Calculated properties

compound, space group, system, method, remark, result
tetragonal Ba3GeTe4, No. 123, -, HSE06, -, threshold energy for strong absorption (10 per micrometer) 1.739 eV; spectral reflectance at 589 nm 43.76 %; refractive index n (λ = 589 nm) 3.686; 589 nm extinction coefficient 2.064; refractive index n (λ = 193 nm) 1.938
monoclinic SbAlPAs, No. 8, -, SCAN+rVV10, -, enthalpy of formation -0.11 eV per atom
orthorhombic KAsS3, No. 71, -, mBEEF, -, calculated energy gap 1.75 eV
monoclinic Ag2N2C2SO, No. 6, -, LDA, -, "calculated direct gap E_g,dir 2.235 eV"
orthorhombic CrW3B4, No. 44, -, LAK, doubtful: it includes the strain energy of another functional's geometry, enthalpy of formation -0.27 eV per atom
tetragonal InHg2LiSe2S2, No. 81, "(001) in-plane biaxial strain of +2%, no out-of-plane cell relaxation", mBEEF, -, hole effective mass (harmonic mean over directions) 0.383 m_e
orthorhombic AgTeS2, No. 31, +1% equibiaxial strain in (010), HSE06, -, volume per atom 25.4 A^3/atom
delafossite CoPdO2, No. 166, -, PET-OMAD-S (machine-learned potential), -, volume per atom 10.1 A^3/atom
NaHSe, P21/m, +1.5% shear strain between [001] and [010], TASK, doubtful, hole effective mass (harmonic mean over directions) 0.957 m_e
zircon-type scandium vanadate, No. 141, -, PBEsol, -, median photon energy of the optical transitions 6.332 eV
hexagonal GaNb4C2As, No. 187, -, PET-OMAD-S (machine-learned potential), without LO-TO splitting, highest-frequency Γ mode without LO–TO splitting 626 cm-1
trigonal Sn3VS4Te4, No. 156, -, PBEsol, -, magnetization M 0.10 μ_B/atom